Simulation summary

At the r2SCAN level, HfMo2 (space group I4/mmm) shows a Hf 5d electron count per atom (filled states) of 3.0, a mean energy of the filled hafnium 5d states measured from the Fermi level of -1.94 eV, a Mo 4d electron count per atom (filled states) of 5.3 and a mean energy of the filled molybdenum 4d states measured from the Fermi level of -2.06 eV.
According to r2SCAN, SnMgCaF₆ (space group #149) has a Sn 5s electron count per atom (filled states) of 1.9, a tin 5s band centre (filled states only, valence band top at zero) of -3.04 eV, a Sn 5p electron count per atom (filled states) of 0.7, a tin 5p band centre (filled states only, valence band top at zero) of -4.40 eV, a F 2p electron count per atom (filled states) of 5.8 and a fluorine 2p band centre (filled states only, valence band top at zero) of -3.64 eV.
According to r2SCAN+rVV10, PtBi3 (space group Im-3) has a Pt 5d electron count per atom (filled states) of 9.0, a mean energy of the filled platinum 5d states measured from the Fermi level of -3.79 eV, a Bi 6s electron count per atom (filled states) of 1.9, a mean energy of the filled bismuth 6s states measured from the Fermi level of -11.18 eV, a Bi 6p electron count per atom (filled states) of 3.1 and a mean energy of the filled bismuth 6p states measured from the Fermi level of -3.14 eV.
According to r2SCAN+rVV10, CaTlPO₄ (space group #11) has an O 2p electron count per atom (filled states) of 5.1 and an oxygen 2p band centre (filled states only, valence band top at zero) of -2.19 eV.
According to r2SCAN+U, Co₃TeO₈ (space group #186) has a Co 3d electron count per atom (filled states) of 7.1, a cobalt 3d band centre (filled states only, valence band top at zero) of -2.42 eV, a Te 5s electron count per atom (filled states) of 0.8, a tellurium 5s band centre (filled states only, valence band top at zero) of -10.13 eV, a Te 5p electron count per atom (filled states) of 1.3 and a tellurium 5p band centre (filled states only, valence band top at zero) of -6.12 eV.
At the r2SCAN level, Zn₈Ag₄Ge (space group #25) shows a Ge 4p electron count per atom (filled states) of 3.6 and a mean energy of the filled germanium 4p states measured from the Fermi level of -2.80 eV.
According to r2SCAN, CaGe₂NbO₇ (space group #5) has a Ge 4s electron count per atom (filled states) of 0.5, a germanium 4s band centre (filled states only, valence band top at zero) of -10.42 eV, a Ge 4p electron count per atom (filled states) of 1.0, a germanium 4p band centre (filled states only, valence band top at zero) of -7.36 eV, a Nb 4d electron count per atom (filled states) of 2.8 and a niobium 4d band centre (filled states only, valence band top at zero) of -5.07 eV.
According to r2SCAN, Cu₄Zr (space group #87) has a Zr 4d electron count per atom (filled states) of 3.5, a mean energy of the filled zirconium 4d states measured from the Fermi level of -2.83 eV, a Cu 3d electron count per atom (filled states) of 9.7 and a mean energy of the filled copper 3d states measured from the Fermi level of -3.49 eV.
According to r2SCAN, GaY₄AsSe₂ (space group #10) has an Y 4d electron count per atom (filled states) of 2.0, a Ga 4s electron count per atom (filled states) of 1.2, a mean energy of the filled gallium 4s states measured from the Fermi level of -5.94 eV, a Ga 4p electron count per atom (filled states) of 2.5, a mean energy of the filled gallium 4p states measured from the Fermi level of -1.04 eV and an As 4s electron count per atom (filled states) of 1.5.
At the r2SCAN+U level, BiMn7O12 (space group C2/m) shows a Bi 6s electron count per atom (filled states) of 1.9, a mean energy of the filled bismuth 6s states measured from the Fermi level of -10.44 eV, a Bi 6p electron count per atom (filled states) of 1.3, a mean energy of the filled bismuth 6p states measured from the Fermi level of -5.36 eV, a Mn 3d electron count per atom (filled states) of 4.9 and a mean energy of the filled manganese 3d states measured from the Fermi level of -4.70 eV.
According to r2SCAN, ZnY₂ (space group #62) has an Y 4d electron count per atom (filled states) of 2.3, a mean energy of the filled yttrium 4d states measured from the Fermi level of -1.34 eV, a Zn 3d electron count per atom (filled states) of 9.9 and a mean energy of the filled zinc 3d states measured from the Fermi level of -7.15 eV.
At the r2SCAN+rVV10 level, Hg2SeBrCl (space group C2/m) shows a Cl 3p electron count per atom (filled states) of 5.6 and a chlorine 3p band centre (filled states only, valence band top at zero) of -2.41 eV.